{"compound": "Ce3Ni6Si2", "space_group": "Im-3m", "method": "DFT-r2SCAN", "E_f [eV atom⁻¹]": -0.55}
{"compound": "Y₆GaSi₂", "space_group": "#71", "method": "DFT-r2SCAN", "density of states at the Fermi level [per eV per atom]": 0.64}